formula	system	theory	remark	result
the reaction SiHCl3* → SiHCl2* + Cl* on Si-terminated tetragonal WSi2(112) precovered with 9.6 CO per nm²	1.24 nm² cell	harmonic transition-state theory on rev-vdW-DF2	this method missed its lab check on clean surfaces' barriers; the layer has a lower arrangement that the search missed; the surface itself rearranges; counts from the reactant's rearranged layer; the top may be too high, as its layer is in a higher form than the reactant's; the search may have missed a lower arrangement of the layer; may include a further rebuilding of the surface; the layer is metastable	log₁₀ of the reaction probability per gas-surface collision at 300 °C, without blocking by the layer -11.1
bare WC(0001), ending in W	ordered monolayer of the amine C4H11N (R-NH2 → RNH2*, R = butyl), 5.47 molecules per nm², 2 per cell	optB88-vdW on rev-vdW-DF2 geometries	not checked against measurements	SAM formation energy per molecule vs the unfunctionalized surface and gas-phase precursor (negative if exothermic) -1.41 eV